First-principles data

## strontium lanthanum cobalt oxide Sr2LaCoO5 (space group No. 68)
r2SCAN+U results
density: 5.59 g/cm³
energy above competing phases: 35 meV/atom

## copper molybdenum oxide Cu3MoO6 (space group No. 2)
DFT-r2SCAN results
remark: the magnetic order is undecided
largest atomic moment: 0.62 μB
magnetisation: 0.20 T
size of the spin polarisation at Fermi level: 100 %
lead of parallel spins over the best other order: 2.1 meV per magnetic atom

## NiRh4Bi5 intermetallic (space group No. 194)
r2SCAN+rVV10 results
density: 12.34 g/cm³
energy above competing phases: 32 meV/atom
cohesive energy: 4.25 eV/atom
states at Fermi level: 0.60 per eV per atom

## Li4O(O2) (space group No. 62)
DFT-r2SCAN results
magnetic moment: 0.00 μB per atom

## barium copper niobium oxide Ba6Cu2Nb5O21 (space group No. 10)
DFT-r2SCAN results
density: 6.20 g/cm³
cohesive energy: 6.11 eV/atom

## nickel manganese iron oxide Ni3MnFe2O8 (space group No. 74)
DFT-HSE06 results
theoretical band gap: 2.48 eV

## ScGa3O6 (space group Cm)
DFT-r2SCAN results
magnetic moment: 0.00 μB per atom

## MoCo intermetallic (space group No. 11)
DFT-PBEsol results
shear modulus: 106 GPa
Young's modulus: 281 GPa

## LaCr3 intermetallic (space group No. 166)
DFT-r2SCAN results
magnetic moment: 0.00 μB per atom

## MgB2O4 (magnesium metaborate) (space group No. 64)
DFT-HSE06 results
theoretical band gap: 7.50 eV

## ReCoCu2AuGe (space group P1)
DFT-r2SCAN results
formation energy: 0.02 eV per atom

## β-Mg3As2 (space group P-3m1)
r2SCAN+rVV10 results
bulk modulus: 60 GPa

## FeNi2Al3 intermetallic (space group No. 164), double counting: fixed, kelvin: 600
r2SCAN+DMFT at 600 K with a fixed double counting, paramagnetic results
paramagnet's gap by DMFT: 0.0 eV

## hafnium vanadium oxide HfV4O6 (space group No. 62)
DFT-HSE06 results
largest atomic moment: 2.12 μB
magnetisation: 0.00 T
lead of parallel spins over the best other order: -368 meV per magnetic atom

## ruthenium silver germanide Ru2AgGe (space group No. 1)
DFT-r2SCAN results
density: 10.64 g/cm³
energy above competing phases: 75 meV/atom
cohesive energy: 4.90 eV/atom
states at Fermi level: 0.49 per eV per atom

## iron niobium telluride FeNbTe2 (space group No. 53), (010) surface
DFT-PBEsol results
surface energy: 0.07 J/m²

## LiCrN2 (space group I-42d)
DFT-r2SCAN results
volume: 11.0 Å³ per atom

## MgGeN2 (space group R-3m)
DFT-r2SCAN results
volume: 9.4 Å³ per atom

## BaNi3Se4 (space group I-42m)
DFT-r2SCAN results
volume: 22.4 Å³ per atom

## hexagonal iron germanide (space group No. 191)
DFT-r2SCAN results
remark: the magnetic order is undecided
magnetic moment: 0.00 μB per atom
measured: FeGe (B20, P213): saturation moment per atom 0.5 μB (bulk, field-saturated helimagnet)

## strontium cobalt scandium sulfide SrCoSc2S6 (space group No. 8)
DFT-r2SCAN results
formation energy: -1.67 eV per atom

## Pr2Cd3Sb4 (space group Cmcm)
r2SCAN+rVV10 results
density: 7.47 g/cm³
energy above competing phases: 19 meV/atom
states at Fermi level: 0.31 per eV per atom

## cesium protactinium selenide CsPaSe3 (space group No. 221)
r2SCAN, from the elastic constants results
longitudinal sound speed of a polycrystal: 4.03 km/s
shear sound speed of a polycrystal: 2.23 km/s
Debye temperature from the elastic constants: 223 K

## Pm3Yb3TlPbN2 (space group No. 166)
r2SCAN+rVV10 results
remark: 4f moments left out; the magnetic order is undecided
magnetic moment: 0.01 μB per atom